Calculated properties

crystal	system	functional	remark	relative energy with respect to the ferroelectric Pca2_1 film [meV per formula unit]
vacancy-compensated La-doped HfO₂ in the antipolar Pbca structure, 6.25% La on cation sites, 1.56% V_O on O sites	-3% biaxial strain relative to the polar phase's (111) plane, lowest-energy orientation for this phase, one Hf₃₀La₂O₆₃ SQS cell	r²SCAN	not checked against measurements	0.2
Ba-doped polar orthorhombic ZrO₂ (Pca2₁) with Ba on 6.25% of cation sites and charge-compensating vacancies on 3.12% of O sites	+2% biaxial strain relative to the polar phase's (001) plane, lowest-energy orientation for this phase, one Zr₃₀Ba₂O₆₂ SQS cell	GGA-PBEsol	not checked against measurements	-17.1
ZrO₂ in the antipolar Pbca structure with a cation-site Ce doping level of 6.25%	+3% biaxial strain relative to the polar phase's (001) plane, lowest-energy orientation for this phase, one Zr₃₀Ce₂O₆₄ SQS cell	DFT-LDA	not checked against measurements	-21.2
polar orthorhombic (Pca21) ZrO₂ with Ce on 12.5% of the cation sites	0% biaxial strain relative to the polar phase's (111) plane, lowest-energy orientation for this phase, one Zr₂₈Ce₄O₆₄ SQS cell	HSE06 on r2SCAN+rVV10 geometries	not checked against measurements	0.0
AFE Pbca Hf₀.₅Zr₀.₅O₂ containing substitutional N (3.12% of anion sites) and compensating O vacancies (1.56% of O sites)	0% biaxial strain relative to the polar phase's (111) plane, lowest-energy orientation for this phase, one Hf₁₆Zr₁₆O₆₁N₂ SQS cell	DFT-LDA	not checked against measurements	-11.3
antipolar Pbca phase of Hf₀.₅Zr₀.₅O₂ with Y and Ta substituted on 6.25% and 6.25% of the cation sites, respectively	+2% biaxial strain relative to the polar phase's (001) plane, lowest-energy orientation for this phase, one Hf₁₄Zr₁₄Y₂Ta₂O₆₄ SQS cell	r²SCAN	not checked against measurements	-13.5
antipolar orthorhombic (Pbca) Hf0.5Zr0.5O2 with Sr on 6.25% of the cation sites and compensating vacancies on 3.12% of the O sites	clamped to the polar phase's (001) plane at -2% biaxial strain, in its own lowest orientation, one quasi-random Hf15Zr15Sr2O62 cell	HSE06 on r2SCAN+rVV10 geometries	not checked against measurements	-50.8
vacancy-compensated Sc-doped Hf₀.₅Zr₀.₅O₂ in the antipolar Pbca structure, 12.5% Sc on cation sites, 3.12% V_O on O sites	-2% biaxial strain relative to the polar phase's (001) plane, lowest-energy orientation for this phase, one Hf₁₄Zr₁₄Sc₄O₆₂ SQS cell	r2SCAN+rVV10	not checked against measurements; the polar phase is strongly distorted	-38.4
vacancy-compensated Al-doped HfO₂ in the antipolar Pbca structure, 12.5% Al on cation sites, 3.12% V_O on O sites	0% biaxial strain relative to the polar phase's (001) plane, lowest-energy orientation for this phase, one Hf₂₈Al₄O₆₂ SQS cell	HSE06 on r2SCAN+rVV10 geometries	not checked against measurements; a more distorted form of the stress-free polar phase is lower	17.5
polar orthorhombic (Pca21) HfO2 with Lu on 6.25% of the cation sites and compensating vacancies on 1.56% of the O sites	clamped to the polar phase's (001) plane at 0% biaxial strain, in its own lowest orientation, one quasi-random Hf30Lu2O63 cell	GGA-PBEsol	not checked against measurements	0.0
monoclinic (P21/c) HfO2 with La on 6.25% of the cation sites and Nb on 6.25% of the cation sites	clamped to the polar phase's (001) plane at 0% biaxial strain, in its own lowest orientation, one quasi-random Hf28La2Nb2O64 cell	GGA-PBEsol	not checked against measurements	-33.7
antipolar orthorhombic (Pbca) ZrO2 with La on 6.25% of the cation sites and compensating vacancies on 1.56% of the O sites	clamped to the polar phase's (001) plane at -2% biaxial strain, in its own lowest orientation, one quasi-random Zr30La2O63 cell	GGA-PBEsol	not checked against measurements	-31.1
tetragonal P42/nmc ZrO₂ with Y substituting 12.5% of the cation sites and charge-compensating vacancies on 3.12% of the O sites	0% biaxial strain relative to the polar phase's (001) plane, lowest-energy orientation for this phase, one Zr₂₈Y₄O₆₂ SQS cell	GGA-PBEsol	the same calculation in r2SCAN+rVV10 missed its lab check; a more distorted form of the stress-free polar phase is lower; the tetragonal cell is distorted, and is tetragonal only on average	-23.0
P21/c HfO₂ with 6.25% of the cations replaced by Y and 6.25% by Ta	0% biaxial strain relative to the polar phase's (001) plane, lowest-energy orientation for this phase, one Hf₂₈Y₂Ta₂O₆₄ SQS cell	r2SCAN+rVV10	not checked against measurements	-31.7
Gd-doped polar orthorhombic HfO₂ (Pca2₁) with Gd on 12.5% of cation sites and charge-compensating vacancies on 3.12% of O sites	+2% biaxial strain relative to the polar phase's (111) plane, lowest-energy orientation for this phase, one Hf₂₈Gd₄O₆₂ SQS cell	r2SCAN+rVV10	not checked against measurements	0.0
polar orthorhombic (Pca21) ZrO2 with Ga on 6.25% of the cation sites and compensating vacancies on 1.56% of the O sites	clamped to the polar phase's (111) plane at +1% biaxial strain, in its own lowest orientation, one quasi-random Zr30Ga2O63 cell	GGA-PBEsol	not checked against measurements	0.0
vacancy-compensated Mg-doped HfO₂ in the antipolar Pbca structure, 3.12% Mg on cation sites, 1.56% V_O on O sites	+2% biaxial strain relative to the polar phase's (001) plane, lowest-energy orientation for this phase, one Hf₃₁MgO₆₃ SQS cell	GGA-PBEsol	not checked against measurements	-23.8
antipolar o-Hf₀.₅Zr₀.₅O₂ (Pbca)	+3% biaxial strain relative to the polar phase's (101) plane, lowest-energy orientation for this phase, one Hf₁₆Zr₁₆O₆₄ SQS cell	HSE06 on r2SCAN+rVV10 geometries	not checked against measurements	4.4
Gd-doped polar orthorhombic ZrO₂ (Pca2₁) with Gd on 12.5% of cation sites and charge-compensating vacancies on 3.12% of O sites	+2% biaxial strain relative to the polar phase's (001) plane, lowest-energy orientation for this phase, one Zr₂₈Gd₄O₆₂ SQS cell	r2SCAN+rVV10	not checked against measurements; a more distorted form of the stress-free polar phase is lower	-16.8
tetragonal (P42/nmc) HfO2 with Y on 12.5% of the cation sites and compensating vacancies on 3.12% of the O sites	clamped to the polar phase's (111) plane at 0% biaxial strain, in its own lowest orientation, one quasi-random Hf28Y4O62 cell	r2SCAN+rVV10	this method missed its lab check; the tetragonal cell is distorted, and is tetragonal only on average	-6.2
Ca-doped polar orthorhombic HfO₂ (Pca2₁) with Ca on 6.25% of cation sites and charge-compensating vacancies on 3.12% of O sites	0% biaxial strain relative to the polar phase's (001) plane, lowest-energy orientation for this phase, one Hf₃₀Ca₂O₆₂ SQS cell	r2SCAN+rVV10	not checked against measurements	0.0
polar orthorhombic (Pca21) Hf0.5Zr0.5O2 with Sn on 6.25% of the cation sites	clamped to the polar phase's (111) plane at -2% biaxial strain, in its own lowest orientation, one quasi-random Hf15Zr15Sn2O64 cell	DFT-LDA	not checked against measurements	-0.4
tetragonal (P42/nmc) Hf0.5Zr0.5O2 with Be on 3.12% of the cation sites and compensating vacancies on 1.56% of the O sites	clamped to the polar phase's (111) plane at +2% biaxial strain, in its own lowest orientation, one quasi-random Zr16Hf15BeO63 cell	r2SCAN+rVV10	this method missed its lab check; the tetragonal cell is distorted, and is tetragonal only on average	-4.5
vacancy-compensated Ca-doped ZrO₂ in the antipolar Pbca structure, 6.25% Ca on cation sites, 3.12% V_O on O sites	0% biaxial strain relative to the polar phase's (001) plane, lowest-energy orientation for this phase, one Zr₃₀Ca₂O₆₂ SQS cell	r²SCAN	not checked against measurements; the polar phase is strongly distorted	-6.1